Y2GaH2 (space group P-3m1)
functional: PET-OMat, on slabs that it relaxed and DFT didn't
⟨γ⟩_Wulff (MLIP-only slab relaxation): 0.80 J/m^2
percentage of total facet area on the dominant form of the equilibrium habit, from slabs relaxed by a machine-learned force field (MLFF) alone: 71 %
equilibrium crystal shape (ECS) flatness with MLFF-only slab relaxation: 1
equilibrium morphology elongation from slabs optimized solely with a machine-learned force field: 1.14
Wulff shape sphericity from slabs relaxed only with a machine-learned potential: 0.88

LaMgSi (space group I4/mmm)
functional: r2SCAN meta-GGA
magnetization M: 0.00 μB/atom

crystal of GaAs grown at anion share 0.35 and a temperature of 600 °C, with beryllium doping of 10^18.2 per cm³
functional: HSE (33% exact exchange) with PBEsol spin-orbit shift
acceptor energy level: 0.0205 eV

HfMoTc2 (space group Fm-3m), (110) surface
functional: r2SCAN+rVV10
work function φ: 4.59 eV